{"formula": "m-hafnium dioxide", "case": "complex of a S-on-O substitution and N in an interstitial position, charge -3, on the O site with 3 Hf at 2.04 to 2.14 Å", "xc": "r²SCAN", "Bader charge of Hf (one atom 1.9 Å from the defect's centre) [e]": 2.48, "Bader charge of Hf (one atom 2.0 Å from the defect's centre) [e]": 2.57, "Bader charge of O (one atom 2.2 Å from the defect's centre) [e]": -1.27, "Bader charge of Hf (mean over 2 atoms 2.3 Å from the defect's centre) [e]": 2.58, "Bader charge of O (mean over 2 atoms 2.6 Å from the defect's centre) [e]": -1.29, "Bader charge of O (one atom 2.7 Å from the defect's centre) [e]": -1.36}